DFT results

Calculations on W$_2$MoO$_9$ in Cmmm, #65 (+3.6% isotropic strain within the (001) plane) with PBE yield a strain-induced change in total energy of 49.99 meV/atom and a ⟨σ$_∥$⟩ (tension positive) of 13.62 GPa.
Calculations on ZnAl2O4 spinel in Fd-3m (-2.4% uniaxial strain along [001]) with PBE yield a strain-induced change in total energy of 3.173 meV/atom and an axial stress under uniaxial loading (tensile positive) of -4.084 GPa.
With PBEsol, we obtain for Y2ScIn3N6 in C2 (+0.8% uniaxial strain along [001]) a strain-induced change in total energy of 0.665 meV/atom and an axial stress under uniaxial loading (tensile positive) of 2.108 GPa.
With PBEsol, we obtain for BaSrTi$_2$O$_6$ (BST50) in Fm$\bar{3}$m, #225 (+1.5% isotropic strain within the (001) plane) a strain-induced change in total energy of 5.877 meV/atom and a ⟨σ$_∥$⟩ (tension positive) of 5.113 GPa.